Calculated properties

Ca6Si2NF [Fm-3m]
functional: DFT (r2SCAN)
volume per atom: 21.7 Å³/atom

tetragonal PdTa [P4/nmm], indium-on-palladium substitution, 1 in 16
functional: rev-vdW-DF2
remark: doubtful: it includes the strain energy of another functional's geometry
substitution energy: 1.45 eV